* BaCuP (P63/mmc): r²SCAN net magnetization 0.00 μB/atom
* orthorhombic Ta3TiSi2 (Cmmm, no. 65), (112) surface: r²SCAN surface energy per unit area 2.66 J/m2
* monoclinic UMgO2Cl4 (C2/m, no. 12): HSE theoretical energy gap 3.71 eV
* orthorhombic RuSiAsP (Pmc21, no. 26), (100) surface: GGA-PBEsol work function 4.76 eV
* monoclinic Lu8O11 (Cc, no. 9): r²SCAN E_form -3.69 eV atom⁻¹
* trigonal Cu2Pt13Ni3 (P31m, no. 157): r²SCAN mean atomic volume 14.3 Å³ per atom
* monoclinic TaSnO4 (C2/c, no. 15), (100) surface: r²SCAN surface energy per unit area 0.47 J/m2
* tetragonal BiSc3As (P4/nmm, no. 129): r²SCAN mean atomic volume 23.0 Å³ per atom
* tetragonal Al2SrSi3S10 (P4/mcc, no. 124): r²SCAN+rVV10 net magnetization 0.00 μB/atom
* rhombohedral Pt3OsSb3As3Te2 (R3, no. 146): r²SCAN+rVV10 ρ 10.71 g/cm^3, energy of cohesion 4.43 eV atom⁻¹, D(E_F) 0.218 per eV per atom
* monoclinic Zr2PbO6 (P21/c, no. 14): r²SCAN mean atomic volume 12.3 Å³ per atom
* tetragonal AlZn2CuTe4 (I-42m, no. 121): HSE theoretical E_g (direct) 2.26 eV, theoretical SOC-corrected band gap 2.02 eV